Calculated properties

Crystal	System	Theory	Remark	Hf 4f7/2 BE (vs. E_vac of the adsorbate-free surface, one-point calibration to experiment) [eV]
monoclinic HfO2(-111) hydroxylated to 2.3 bridged and 2.3 terminal OH groups/nm²	surface Hf atom (bonded to 6 O, and to O of the adsorbate; 1.9 Å below the adsorbate-free surface's top heavy atom; one of 2 alike) beside intact adsorbed tricarbonyl(2,3-dimethylbutadiene)ruthenium, coverage = 0.76/nm2	HSE06 ΔSCF on r²SCAN+rVV10 geometries	its lab check passed, but had no case like this; its calibration, in a metal, may not carry over; less sure for a transition metal in a compound	21.49